DFT results

Within PBE+D3(BJ), cubic InP [F-43m, No. 216] (+2% uniaxial strain along [111]) is found to have a frequency of the lowest Γ-point optical mode (negative values denote imaginary frequencies) of 292.0 cm-1.
Within GW (G₀W₀@PBE), Li2TaNbO6 [P4/m] (at 20 GPa) is found to have a computed VBM–CBM gap of 3.27 eV.
Within CHGNet 0.3.0 (machine-learned potential), Ag1 Br2 K1 [P-3m1, No. 164] is found to have a mean atomic volume of 30.1 Å^3/atom.
Mn5CoO8 [C2/m] was studied in PBE+U, where its maximum spin magnetic moment on a single atom equals 4.570 Bohr magnetons.
In1 N1 O4 [P3221, No. 154] (-2% uniaxial strain along [11-20]) was studied in HSE06@PBE, where its computed VBM–CBM gap equals 3.37 eV.
Within rigid-ion Morse (force field), Mg4SnSiO8 [F-43m] (-2.4% biaxial strain in the (001) plane) is found to have an energy difference ΔE with respect to the unstrained lattice of 7.459 meV atom⁻¹ and an average in-plane stress (tensile positive) of -4.792 GPa.
Within WC, Cu2GeP2Cl2 [Fmm2] is found to have a mean density of states in a window of roughly ±0.2 eV centred on EF of 0.368 states/eV per atom.
CaBeO4 [P21/c] was studied in PBEsol, where its CBM effective mass equals 1.45 m0.